DFT results

a-In-Zn-O (cation ratio In:Zn = 2:1), Zn atom (bonded to 4 O; to 5 O without the defect; 3.68 Å from the defect) at an O vacancy (charge +2; the missing O was bonded to 3 In and 1 Zn; nearest metals Zn at 2.1 Å, In at 2.4 Å, In at 2.5 Å, In at 3.0 Å and Zn at 3.7 Å) / HSE06 on r²SCAN geometries (remark: such values missed their lab check; a learned potential made the glass; includes a lasting rearrangement of the glass) / ⁶⁷Zn NMR quadrupolar coupling parameter C_Q -14.4 MHz
entrance-channel complex of the gas-phase SiH2(OCH3)2 + AlH3 → SiH3OCH3 + AlH2(CH3O) exchange reaction, multiplicity = 1 / ωB97X-D3(BJ) / relative entropy at 298 K and 1 bar (vs. separated reactants) -146.6 J/(mol K) / Σq_Hirshfeld (atoms of reactant 1) 0.28 e
hydroxylated (101) face of α-cristobalite SiO2 with 4.9 OH nm⁻² present as single silanols, band of the bend of OH bonded to Hf and Si (the lower in wavenumber of 2 such; one mode per cell) at the reacting site before the step Hf-O-H* + SiH(NMe2)3 → Hf-O-SiH(NMe2)2* + HNMe2 (earlier: HfCl4 binds at O-H and loses Cl as HCl, then H2O replaces the grafted group's Cl with OH, releasing HCl (three times)), A_cell = 1.6 nm² / PBEsol (remark: not checked against measurements; less sure, as it couples to atoms that were held; rough, from few k-points) / infrared intensity per cell, sum of the two in-plane polarizations 110 km/mol
(0001) surface of β-Si3N4 with 6.0 NH2 nm⁻² and 6.0 NH nm⁻², etch step (*N)2(*NH)SiF + HF(g) + iPrOH(g) → (*N)2SiF2···*NH2 + CH3(CH(CH3)(OH))(g) (HF adding across the Si-N back bond (to *NH), with iPrOH as the proton's relay), A = 1.50 nm² per surface cell / r²SCAN+rVV10 (remark: this method missed its lab check on barriers) / E(TS) − E(adsorbed state) 1.30 eV / ETS − E_separated reactants -0.14 eV / reverse reaction barrier with the products still adsorbed 0.52 eV / overall energy barrier, desorption included (largest energy rise from any state to any later state) 1.50 eV
reaction Ir(MeCp)(cod)* → Ir(cod)* + (MeCp)* on Ir(211) precovered with 1.1 (MeCp) per nm², 1.82 nm² cell, cod: 1,5-cyclooctadiene / rev-vdW-DF2 (remark: this method missed its lab check on clean surfaces' barriers) / apparent activation energy relative to the gas-phase reactant -3.55 eV
zinc-blende SiGe in F-43m, Pd on Si's site, an ordered alloy, charge -1, spin 1/2, about C1 symmetry, nucleus: Si with 4 Ge at 2.40 to 2.41 Å, 3.79 Å from the atom with the most spin / PBEsol on HSE06 geometries (remark: not the lowest state that a search found; the ground state is unsure; sensitive to the k-mesh; rough, as it's sensitive to the k-mesh; the isotropic part lacks core polarization) / isotropic HFCC of ²⁹Si -10.8 MHz / anisotropic ²⁹Si hyperfine constant b (A∥ = a + 2b) -1.89 MHz
the reaction SiH3Cl* → SiH2Cl* + H* on Co/Si-terminated CoSi(100) precovered with 13.7 Si per nm², 1.17 nm² cell / optB88-vdW//rev-vdW-DF2 (remark: the same calculation in rev-vdW-DF2 missed its lab check on clean surfaces' barriers; it binds differently on the clean surface) / TS energy shift, covered minus clean surface, gas-referenced 1.34 eV
the reaction CH3C(CH2)OH* → CH3C(CH)OH* + H* on Al/Cu-terminated η2-CuAl(001) (axes b < c < a) / rev-vdW-DF2 / C-H bond length in the transition state (breaking bond) 1.42 Å / TS imaginary mode frequency with a frozen slab (absolute value) 913 cm⁻¹ / total net Bader charge of the adsorbed species in the TS geometry -1.12 e / E_ZPE(TS) − E_ZPE(IS) -0.17 eV
short-circuited Ni(001)/PbZr0.5Ti0.5O3(001)/Ni(001) capacitor with a tetragonal P4mm film, 17-cation-layer film ending in PbO, ordered cation arrangement, fcc Ni coherently strained to the film, monodomain / r²SCAN+rVV10 (remark: not checked against measurements) / lower principal epitaxial strain of the electrode on the film (tensile positive) 2.8 % / upper principal value of the electrode's lattice-mismatch strain when fitted to the film (positive if stretched) 2.8 %
a single Hf adatom on monolayer 1T-HfS2 / transition-state theory on rev-vdW-DF2 with r²SCAN+rVV10's prefactor (remark: the same calculation in r2SCAN+rVV10 missed its lab check on barriers) / hop frequency per pathway in the easiest direction at 25 °C 0.19 s⁻¹ / hop frequency per pathway in the easiest direction at 100 °C 89 s⁻¹ / hop frequency per pathway in the easiest direction at 250 °C 98000 s⁻¹ / hop frequency per pathway in the easiest direction at 400 °C 4.8e+06 s⁻¹
ScBr3 adsorbed on Al/Sc-terminated Al3Sc(111) precovered with 10.3 Sc per nm², 1.16 nm² cell / rev-vdW-DF2 (remark: this method missed its lab check on clean surfaces; an adsorbed state may be short-lived; it may split as it lands) / adsorption energy E_ads (negative = bound) -4.28 eV / coverage-induced change in adsorption energy from the clean surface (positive if weaker) -1.07 eV
a-CaMgSi2O6, one He atom, energetically preferred site in one glass model, centered 2.59 Å from the nearest atom of the unperturbed network, closest approach He–Ca at 2.60 Å / r²SCAN+rVV10 (remark: not checked against measurements; a learned potential made the glass) / insertion energy (from the gas phase, negative when bound) 0.04 eV / ΔZPE of dissolution 0.04 eV
the reaction Al(C2H5)(acac)* → Al(acac)* + C2H5* on Al-terminated NiAl(100), acac: acetylacetonate / RPBE//rev-vdW-DF2 (remark: the barrier may be far too high, as the top wasn't joined to the reactant; no saddle, as the path falls straight to the products) / proposed-path barrier height above the adsorbed initial state 1.30 eV
amorphous In-Ga-Zn oxide (In:Ga:Zn = 3:1:1), O atom (bonded to 3 In; to 4 In without the defect; 3.30 Å from the defect) at an O vacancy holding one H (charge +1; as H on metal; the missing O was bonded to 2 In, 1 Ga and 1 Zn; nearest metals Ga at 1.7 Å, In at 2.2 Å, In at 2.3 Å, Zn at 2.7 Å and Ga at 3.2 Å) / LAK on r²SCAN geometries (remark: such values missed their lab check; a learned potential made the glass; includes a lasting rearrangement of the glass) / C_Q (e²qQ/h) of ¹⁷O 3.97 MHz
scission of Ti(CH3)Cl3* into TiCl3* and CH3* on Si-terminated TiSi2 (111) in the C54 structure, precovered with 8.8 silicon atoms per nm², lateral cell area: 1.36 nm² / harmonic transition-state theory on optB88-vdW//rev-vdW-DF2 (remark: the same calculation in rev-vdW-DF2 missed its lab check on clean surfaces' barriers; may be too fast, as any rise to the separated fragments isn't counted) / log10 of the forward rate constant in s⁻¹ at 200 °C 9.0 / log10 of the forward rate constant in s⁻¹ at 300 °C 9.5 / log10 of the forward rate constant in s⁻¹ at 400 °C 9.9 / base-10 logarithm of the reactive sticking coefficient at 300 °C -2.2
HfZrO4 in Pc, Au on Hf's site, net spin 0 μB at charge +1 and 1 μB at charge 0 / HSE06 (remark: the host also self-traps holes; such barriers missed their lab check, and real ones can be far lower) / hole capture barrier Eb (classical, CCD, initial charge state q = 0) 0.00 eV / Marcus hole-capture barrier, q = 0 0.01 eV